## reaction Ru(C6H6)(chd)* → Ru(cyclo[CH2CHCHCHCHCH])(C6H6)* + H* on Ru(0001) precovered with 7.5 O per nm², 1.59 nm² cell, chd: 1,3-cyclohexadiene
rev-vdW-DF2 results
remark: this method missed its lab check on clean surfaces' barriers; any barrier to entering the layer is left out
apparent activation energy relative to the gas-phase reactant: -0.15 eV

## reaction N2H4* → 2 NH2* on Mo(110) precovered with 1.1 PhEt per nm², 1.75 nm² cell, PhEt: ethylbenzene
optB88-vdW//rev-vdW-DF2 results
remark: the same calculation in rev-vdW-DF2 missed its lab check on clean surfaces' barriers; any barrier to entering the layer is left out
apparent activation energy relative to the gas-phase reactant: -1.27 eV